Computed values

## wurtzite ZnO [P6₃mc], Ir dopant on a Zn site, charge 0, spin 3/2, about C3v symmetry, nucleus: O with 4 Zn at 1.96 to 1.98 Å, 4.94 Å from the atom with the most spin, mean of 3 alike
DD-PBE0 on HSE06 geometries results
isotropic ¹⁷O hyperfine coupling a: -0.99 MHz
axial ¹⁷O hyperfine coupling b (A∥ = a + 2b): -0.17 MHz
quadrupole coupling eQVzz/h of ¹⁷O: 0.34 MHz
net spin on the atom (in its Voronoi cell): 0.002 electrons

## N vacancy near the interface of Si₃N₄ on the polar faces of Al₀.₂₅Ga₀.₇₅N, 3.9 Å into the Al0.25Ga0.75N from interface 1, the metal face, (0001), of Al0.25Ga0.75N against Si3N4
HSE results
remark: one site in one model; this method missed its lab check
transition level above valence band of Al0.25Ga0.75N (+3/+1): 0.64 eV
transition level above valence band of Al0.25Ga0.75N (+1/0): 3.02 eV
transition level above valence band of Al0.25Ga0.75N (0/-1): 3.28 eV

## ordered In₀.₅Al₀.₅P [P4̄m2], W interstitial
r²SCAN results
remark: the spin is unsure; a lower state may be missing
unpaired electrons (charge +4): 2
unpaired electrons (charge +3): 3
unpaired electrons (charge +2): 2
unpaired electrons (charge +1): 1
unpaired electrons (charge 0): 0.0
local moment on the W atom (charge +4, in its PAW sphere): 1.25 μB

## the gas-phase protolysis Ni(CH2CHCH2)2 + HI → Ni(CH2CHCH2)I + CH3CHCH2
transition-state theory with Eckart tunneling on CCSD(T)//ωB97X-D3(BJ) results
remark: the same calculation in ωB97M-V missed its lab check on rates; a large T1 diagnostic; its basis overbinds saddles with such heavy atoms, so the barrier is probably too low
log10 of the rate constant in cm³ molecule⁻¹ s⁻¹ (100 °C, high-pressure limit): -13.0
log10 of the rate constant in cm³ molecule⁻¹ s⁻¹ (200 °C, high-pressure limit): -13.0
log10 of the rate constant in cm³ molecule⁻¹ s⁻¹ (300 °C, high-pressure limit): -13.0
log10 of the rate constant in cm³ molecule⁻¹ s⁻¹ (400 °C, high-pressure limit): -12.9